Computed values

Task: estimate the GFN1-xTB (tight binding) result for Ga3PAs2 in P3m1, No. 156 (+1.5% (0001) biaxial strain, out-of-plane dimension fixed).
Answer: energy relative to the unstrained cell 4.666 meV/atom and mean in-plane stress, positive in tension 2.037 GPa

Q: What does PET-OMat-S (machine-learned potential) give for Sc2Ni2SnS in R3m (-1% biaxial strain in the (0001) plane)?
A: The energy relative to the unstrained cell is 2.123 meV/atom and the mean in-plane stress, positive in tension is -1.968 GPa.

Task: estimate the PBEsol result for a nanosheet of ordered FeS0.5Te0.5 (uniaxially strained in-plane by +1.2%, normal to a shortest lattice vector) (remark: doubtful).
Answer: energy relative to the unstrained cell 0.079 meV/atom and uniaxial stress, positive in tension -0.149 N/m

Q: What does GFN1-xTB (tight binding) give for Si2GeSn in P3m1 (+2.4% biaxial strain in the (10-10) plane)?
A: The energy relative to the unstrained cell is 10.35 meV/atom and the mean in-plane stress, positive in tension is 2.691 GPa.

Q: What does CHGNet 0.3.0+D3(BJ) (machine-learned potential) give for half-Heusler ScAuSn in F-43m (+3% uniaxial strain along [001], other dimensions held)?
A: The energy relative to the unstrained cell is 4.815 meV/atom and the uniaxial stress, positive in tension is 2.300 GPa.

Q: What does PET-OMAD-S+D3(BJ) (machine-learned potential) give for Bi2Mg2Ba in P-3m1, No. 164 (ε_biax = +1.5% in the (0001) plane)?
A: The energy relative to the unstrained cell is 3.206 meV/atom and the mean in-plane stress, positive in tension is 1.031 GPa.

Q: What does PBE give for SnBa2 in Pnma, No. 62 (uniaxial ε_[001] = +4.5%, ε⊥ = 0)?
A: The energy relative to the unstrained cell is 9.787 meV/atom and the uniaxial stress, positive in tension is 1.544 GPa.

Q: What does Tersoff (force field) give for SiC in P63mc, No. 186 (ε_biax = +1.6% in the (0001) plane)?
A: The energy relative to the unstrained cell is 9.474 meV/atom and the mean in-plane stress, positive in tension is 9.112 GPa.

Q: What does PBE+rVV10L give for h-BN in P63/mmc, No. 194 (-4.5% (0001) biaxial strain, out-of-plane dimension fixed)?
A: The energy relative to the unstrained cell is 138.5 meV/atom and the mean in-plane stress, positive in tension is -57.93 GPa.

Q: What does PET-MAD-S 1.6 (machine-learned potential) give for AgMo3 in P2/m, No. 10 (uniaxial strain ε = -1.5% along [100])?
A: The energy relative to the unstrained cell is 1.999 meV/atom and the uniaxial stress, positive in tension is -2.696 GPa.

Task: estimate the bond-order (force field) result for Cd3Se2Te in Cmc21, No. 36 (ε_biax = +1% in the (010) plane).
Answer: energy relative to the unstrained cell 1.561 meV/atom and mean in-plane stress, positive in tension 0.822 GPa

Q: What does MACE-MPA-0 (machine-learned potential) give for Sr2TiMnO6 in Fm-3m (-2.4% biaxial strain in the (001) plane)?
A: The energy relative to the unstrained cell is 10.52 meV/atom and the mean in-plane stress, positive in tension is -6.446 GPa.

Task: estimate the PET-MAD-S 1.6 (machine-learned potential) result for ordered SnS1.75Se0.25 in R3m, No. 160 (uniaxial ε_[1-100] = +1.5%, ε⊥ = 0).
Answer: energy relative to the unstrained cell 1.463 meV/atom and uniaxial stress, positive in tension 1.263 GPa

Task: estimate the MACE-MPA-0 (machine-learned potential) result for Ag3Au in Cmmm, No. 65 (shear strain of +3.6% between the [010] and [100] directions).
Answer: energy relative to the unstrained cell 2.945 meV/atom and shear stress 1.461 GPa

Q: What does PBEsol give for zinc-blende GaN in F-43m (+0.5% uniaxial strain along [111])?
A: The energy relative to the unstrained cell is 0.303 meV/atom and the uniaxial stress, positive in tension is 1.815 GPa.

Q: What does PET-OMat-S (machine-learned potential) give for In4Cu3 in I4/mmm, No. 139 (ε_biax = +1.5% in the (100) plane)?
A: The energy relative to the unstrained cell is 1.560 meV/atom and the mean in-plane stress, positive in tension is 0.902 GPa.

Q: What does PET-MAD-S 1.6 (machine-learned potential) give for Nb5P6 in P63/mcm, No. 193 (ε_biax = -0.75% in the (0001) plane)?
A: The energy relative to the unstrained cell is 1.154 meV/atom and the mean in-plane stress, positive in tension is -1.466 GPa.

Q: What does MACE-MPA-0 (machine-learned potential) give for Si2CO6 in C2, No. 5 (uniaxial strain ε = +1.2% along [010])?
A: The energy relative to the unstrained cell is 0.666 meV/atom and the uniaxial stress, positive in tension is 1.658 GPa.

Q: What does PET-OMAD-S (machine-learned potential) give for anatase TiO2 in I41/amd, No. 141 (ε_biax = -1.2% in the (001) plane)?
A: The energy relative to the unstrained cell is 2.867 meV/atom and the mean in-plane stress, positive in tension is -3.356 GPa.

Task: estimate the SevenNet-0 (machine-learned potential) result for α-MoGe2 (ε_biax = -3% in the (001) plane).
Answer: energy relative to the unstrained cell 22.41 meV/atom and mean in-plane stress, positive in tension -7.322 GPa

Task: estimate the PET-OMat-S (machine-learned potential) result for Hf3Zr3N4 in Cm (-1% uniaxial strain along [001]).
Answer: energy relative to the unstrained cell 1.270 meV/atom and uniaxial stress, positive in tension -2.870 GPa

Q: What does PET-OMAD-S (machine-learned potential) give for fcc Ag (uniaxial strain ε = +3.6% along [110])?
A: The energy relative to the unstrained cell is 5.975 meV/atom and the uniaxial stress, positive in tension is 3.012 GPa.

Task: estimate the r²SCAN+D4 result for a nanosheet of BiSbTe3 (under an in-plane biaxial strain of +3%).
Answer: energy relative to the unstrained cell 13.42 meV/atom and mean in-plane stress, positive in tension 2.122 N/m

Q: What does PET-OMat-S (machine-learned potential) give for a nanosheet of ordered GaTe0.5Se0.5 (uniaxially strained by +1% along a shortest lattice vector)?
A: The energy relative to the unstrained cell is 0.612 meV/atom and the uniaxial stress, positive in tension is 0.578 N/m.